Computed values

Measurements on FeMoO4 (phase not stated) find a formation enthalpy of -1072 kJ/mol (298 K). We ran r²SCAN on monoclinic iron(II) molybdate (FeMoO4) (space group P2/c, monoclinic) and found that its heat of formation is -1.88 eV per atom.